Computed values

monoclinic Zn<sub>2</sub>Cd<sub>3</sub>TeSe<sub>4</sub> (Cm, #8) / GAM / volume 30 Å³/atom
Cu5Ge (Cmmm), (100) surface, 5.5 Å film / r2SCAN / electron work function 4.6 eV
trigonal Sn<sub>6</sub>MgBa<sub>2</sub>(11-20) slab (P-3m1, #164), 10.4 Å film / v2-sregTM / electronic density of states near the Fermi level (within about 0.2 eV) 0.428 states/eV per atom
A15 V3Pt (Pm-3n), Cu substituting for Pt, 1 in 8 / AM05 (remark: doubtful: it includes the strain energy of another functional's geometry) / substitutional energy 1.9 eV